Simulation summary

When a (10-10)-oriented surface of CsI3Mg in P63/mmc (14.1 Å film) is calculated with r2SCAN, the E_surf is 0.1 J/m2. We ran GFN1-xTB (tight binding) on Nb2Mo2S3Se5 in P3m1 (remark: doubtful: it relaxed to a cell whose proportions differ from the given one's by over 8%) and found that its DOS within ~0.4 eV of E_F is 0.584 states/eV per atom. When the (001) surface of V2TiMoO8 in Immm (9.8 Å film) is calculated with r2SCAN, the vacuum work function is 5.2 eV. When MgSc5SnZr in Amm2 is calculated with HSE06, the computed band gap E_g is 0.0 eV. We ran PET-OMat-S (machine-learned potential) on a neutral C vacancy (site 4 of 4) in Si8C7Ge in Amm2 (32-atom cell, from the pure elements) and found that its formation energy is 2.2 eV. When a Br-on-I substitution (next to 1 In, 3 K and 2 Na) in I4InK2Na in P2/m (12.5% Br) is calculated with TPSS, the computed width of the largest electronic gap close to E_F is 2.984 eV and the computed occupied-unoccupied gap is 2.984 eV. We ran r²SCAN-L on FeRhTa4 in P4/mcc and found that its DOS within ~0.4 eV of E_F is 0.944 states/eV per atom. We ran PBEsol on Au substituting for Pd (next to 2 Ga, 2 In and 7 Pd) in Pd8InGa2 in Immm (1 in 24) and found that its energy of substitution is 0.1 eV. We ran HSE06 on a Cd-on-Ga substitution in GaGeSnY2 in P21/m (1 in 6) and found that its DOS within ~0.4 eV of E_F is 0.436 states/eV per atom. When a (1 1 0)-oriented surface of Ni5Sc4Zn in P4/mmm (8.8 Å film) is calculated with HSE06 (remark: doubtful: it includes the strain energy of another functional's geometry), the E_surf is 1.3 J/m2. We ran HSE06 on Al4Te3S3 in Cm and found that its computed band gap E_g is 3.2 eV. We ran r2SCAN on a (11-20)-oriented surface of Hf2NZn in R-3m (6.4 Å film) and found that its mean nearest-neighbor separation is 2.288 angstrom, its extent of the slab's atomic coordinates along the surface normal is 4.784 angstrom and its minimum nearest-neighbour distance is 2.065 angstrom. We ran PET-MAD-S 1.6 (machine-learned potential) on Ga2SeS4 in I4/m and found that its G_Hill is 25.47 GPa, its Young's modulus E in the Hill approximation is 58.35 GPa, its elastic constant C11 is 62.64 GPa, its elastic constant C12 is -10.09 GPa, its elastic constant C13 is 14.22 GPa and its elastic constant C33 is 107.7 GPa. We ran LDA on a (1 1 0)-oriented surface of H6IrK2Na in Fm-3m (8.5 Å film) (remark: doubtful: it includes the strain energy of another functional's geometry) and found that its E_surf is 0.5 J/m2. When a (0 0 1)-oriented surface of Al2GeLa8 in C2/m (6.7 Å film) is calculated with r2SCAN, the E_surf is 0.9 J/m2. We ran PBEsol+SOC on a (0 1 0)-oriented surface of GdSi in Pnma (3.8 Å film) and found that its maximum local spin moment is 6.738 μ_B and its maximum magnitude of the site-projected orbital moment is 0.121 μ_B. We ran HISS on the (100) surface of GaAl4As2Sb3 in I-4m2 (8.4 Å film) and found that its EA is 4.0 eV. When a (1 1 0)-oriented surface of Ag3RhZn4 in P4/mmm (10.8 Å film) is calculated with LDA (remark: doubtful: it includes the strain energy of another functional's geometry), the E_surf is 1.7 J/m2. When a (1 0 0)-oriented surface of Ag2CdGeS4 in I-42m (13.9 Å film) is calculated with r2SCAN, the E_surf is 0.7 J/m2. We ran AM05 on an As-on-Se substitution in AuGaSe2 in P42/m (1 in 16) and found that its total magnetic moment per cell is 1 μ_B and its maximum local spin moment is 0.564 μ_B. When Bi2O2S in C2/c is calculated with HSE06, the computed width of the largest electronic gap close to E_F is 2.000 eV and the computed occupied-unoccupied gap is 2.000 eV. When a neutral O vacancy (site 2 of 2) in BaZnO2 in Cmcm (32-atom cell, from the pure elements) is calculated with HSE06 (remark: doubtful: it includes the strain energy of another functional's geometry), the formation energy is 4.6 eV. We ran r2SCAN on an Ag-on-Ti substitution in In5Ti2 in P4/mbm (1 in 8) and found that its lattice parameter along the a axis is 10.01 angstrom, its length of lattice vector c is 3.019 angstrom, its mean dopant–neighbour distance over the 12 closest atoms is 3.038 angstrom and its atomic volume change ΔΩ/Ω_0 is 0.699 %. We ran HISS on N substituting for O in AcOH in R-3m (1 in 8) (remark: doubtful) and found that its computed width of the largest electronic gap close to E_F is 2.432 eV.